First-principles data

Compound & Case & Method & Remark & Result \\
\hline
clean W(110) & reaction Mo(NMe2)4 → Mo(NMe2)3* + NMe2* (Mo(NMe2)4 = tetrakis(dimethylamido)molybdenum), 1.13 nm² slab cell, gas phase at 10 Pa & transition-state theory on rev-vdW-DF2//r²SCAN+rVV10 & this method missed its lab check on sticking probabilities; a higher saddle may lie on the way; a lower, reacted state exists; other bonds change too & log10 of the backward rate constant (s⁻¹) at 250 °C 4.0; log10 of the reaction probability at 250 °C 0.0 \\
clean Ru(0001) & reaction Mo(PhEt)2 → C16H19Mo* + H* (by C-H scission; Mo(PhEt)2 = bis(ethylbenzene)molybdenum), 1.01 nm² slab cell, gas phase at 10 Pa & transition-state theory on optB88-vdW//r²SCAN+rVV10 & r2SCAN+rVV10 missed its lab check on sticking probabilities; crowded by its periodic images & log10 of the backward rate constant (s⁻¹) at 250 °C 6.7 \\